Computed values

Task: estimate the PBEsol on r²SCAN+rVV10 geometries result for the short-circuited Ru(0001)/Pca2_1-ZrO₂(111)/Ru(0001) heterostructure (6 cation planes thick, hcp Ru strained to fit the film, abrupt single-domain model, polarization counted from cubic fluorite, with 1/2 O removed for each outermost cation at its top interface, polarized away from the top interface) (remark: not checked against measurements; includes any change in the interface's reconstruction).
Answer: energy change from the stoichiometric interface (relative to O2 at 0 K, uncorrected) 3.63 eV per O removed

Q: What does PBEsol on r²SCAN+rVV10 geometries give for an MFM capacitor at V = 0 (film: Pca21 ZrO₂ (001), both electrodes: TiN (111) with Ti termination) (8 cation planes thick, rock-salt TiN strained to fit the film, abrupt single-domain model, polarization counted from cubic fluorite, with 1/2 O removed for each outermost cation at its top interface, polarized away from the top interface) (remark: not checked against measurements; includes any change in the interface's reconstruction)?
A: The energy change from the stoichiometric interface (relative to O2 at 0 K, uncorrected) is 5.06 eV per O removed.